1. Hg₂TeS in Pna2₁, #33, (110)-oriented surface: r2SCAN+rVV10 γ_surf 0.3 J/m2